Calculated properties

crystal  system  method  remark  ionisation energy (face with the higher vacuum level) [eV]  electron affinity (face with the higher vacuum level) [eV]  calculated band gap (counting any surface states) [eV]
a free-standing (100) film of 3 cation layers cut from tetragonal (P42/nmc) Hf0.5Zr0.5O2  indexed on a 3.6 × 3.6 × 5.2 Å cell, Hf and Zr in alternate planes, bare  HSE06 on r2SCAN+rVV10 geometries  not checked against measurements; the film left that phase as it relaxed, and what it became depends on the search; the k-mesh can miss a band edge  8.58  2.94  5.64